Calculated properties

* Re$_{3}$Mn$_{3}$In$_{2}$C$_{2}$ (space group Pmmm): PBE (remark: not the ground state) net magnetic moment 0.72 μB per atom
* Pt$_{2}$BC$_{2}$ (space group I4/mmm): SevenNet-l3i5 (machine-learned potential) (remark: without LO-TO splitting) highest zone-center phonon frequency 1237 cm⁻¹
* Ba$_{3}$SrBi$_{2}$O$_{9}$ (space group P$\bar{3}$m1): SevenNet-0 (machine-learned potential) volume 17.5 Å³ per atom
* InGa$_{4}$AlP$_{6}$ (space group R3), -2% biaxial strain in the (0001) plane: GFN1-xTB (tight binding) energy relative to the unstrained cell 9.212 meV/atom, mean in-plane stress, positive in tension -3.363 GPa
* NaNbOH$_{3}$ (space group P$\bar{1}$), at 9 GPa: PET-MAD-S 1.6 (machine-learned potential) volume 9.3 Å³ per atom
* ScGaAl2Sb4 (space group Cm): r2SCAN volume 31.1 Å³ per atom
* BaZnCd$_{2}$O$_{4}$ (space group P4/mmm): PBE formation energy -1.06 eV per atom
* Li$_{2}$TaOsO$_{6}$ (space group R3): LAK (remark: doubtful: it includes the strain energy of another functional's geometry) formation energy -2.32 eV per atom